Computed values

Task: estimate the LDA result for NiGe2 (Fm-3m) (remark: doubtful: it includes the strain energy of another functional's geometry).
Answer: E_form -0.24 eV per atom

Task: estimate the DD-RSH-CAM result for Be2Zn5S4Se3 (R3m, no. 160).
Answer: calculated largest eigenvalue gap in the neighborhood of the Fermi level 3.649 eV and calculated HOMO-LUMO gap 3.649 eV

Q: What does PBEsol+SOC give for the (11-20) surface plane of UPt (R-3m, no. 166) (4.3 Å thick film)?
A: The net spin moment is 1.00 Bohr magnetons per atom.

Task: estimate the r2SCAN+SOC result for the (110) surface plane of Hf2VC3 (I4/mmm, no. 139) (6.7 Å thick film).
Answer: N(E) within ~0.2 eV of EF 0.326 states/eV per atom

Task: estimate the HISS result for CdAs2 (P41212).
Answer: calculated direct band gap 1.782 eV

Q: What does PBEsol give for Sr2Rh3PtGa4 (P-4m2, no. 115)?
A: The N(E) within ~0.4 eV of EF is 0.402 states/eV per atom.

Q: What does PET-OMat-S (machine-learned potential) give for Li substituting for Ga in Nb4GaC2P (P-6m2) (1 in 4)?
A: The energy of substitution is 1.39 eV.

Task: estimate the HSEsol result for the (10-10) surface plane of NaIrS2 (P-3m1, no. 164) (12.6 Å thick film).
Answer: electron affinity 3.94 eV